With transition-state theory on optB88-vdW//r²SCAN+rVV10, we obtain for RuO4 adsorbed on a full inhibitor layer of 1,2,4-triazole (bound by triazole + OH* → C2H2N3* + H2O; 3.4 per nm²) on amorphous SiO2 with 4.1 OH per nm² (1.45 nm² cell) (remark: not checked against measurements; one patch of a glass that a learned potential made; the slab has a lower form; with estimated vibrations) a Arrhenius activation energy of molecular desorption (250 °C) of 0.42 eV, a log10 of the rate constant of molecular desorption in s⁻¹ (150 °C) of 10.4, a log10 of the rate constant of molecular desorption in s⁻¹ (250 °C) of 11.4 and a log10 of the rate constant of molecular desorption in s⁻¹ (350 °C) of 12.0.
With LAK ΔSCF on r²SCAN geometries, we obtain for an O atom (neighbours Zn at 1.92 Å (which has 4 O), Zn at 1.94 Å (4 O), Zn at 1.95 Å (4 O), Zn at 2.14 Å (4 O); 2.42 Å from the defect) at interstitial H (charge -1; as H on metal; nearest metals Zn at 1.6 Å, Zn at 1.7 Å, Zn at 2.7 Å, Zn at 2.7 Å and Zn at 2.8 Å) in amorphous oxide of In and Zn in the atomic ratio 1:5 (remark: not checked against measurements; a learned potential made the glass; usually not the lowest form at this charge; without the cell's charged background, about 0.2 eV higher per unit of positive charge) a core-level O 1s binding-energy shift (relative to its element's mean in the defect-free film) of -0.27 eV.
Calculations on an O atom (bonded to 1 In and 2 Ga; to 2 In and 1 Ga without the defect; 3.96 Å from the defect) at an O vacancy (charge +2; the missing O was bonded to 2 In, 1 Ga and 1 Zn; nearest metals Zn at 2.0 Å, In at 2.4 Å, Ga at 2.6 Å, In at 2.8 Å and Zn at 3.2 Å) in non-crystalline InGaZnO4 formed by cooling at 3 kelvin per picosecond with HSE06 on r²SCAN geometries (remark: such values missed their lab check; a learned potential made the glass) yield a quadrupole coupling C_Q of ¹⁷O of 3.67 MHz.
Calculations on electron-attachment-induced dissociation of gaseous TeBr into Br⁻ and a neutral tellurium atom with r²SCAN-D4//ωB97X-D3(BJ) (remark: not checked against measurements) yield a thermochemical threshold energy at 0 K of -0.99 eV.